compound & case & theory & remark & lattice thermal conductivity at 200 K [W/(m K)] & lattice thermal conductivity at 400 K [W/(m K)] & lattice thermal conductivity at 600 K [W/(m K)] \\
\hline
4H-CSi & B in an interstitial position (B_i), 4H structure, charge state +3, defect density 1e20 cm^-3, orientationally averaged, electron-phonon scattering not included & PBEsol (partly with r²SCAN force constants) + T-matrix and Boltzmann transport & the same calculation in r2SCAN missed its lab check on dopants that give free carriers; the defect's scattering is probably a little low; from a small supercell, whose images affect the defect strongly & 617 & 203 & 125 \\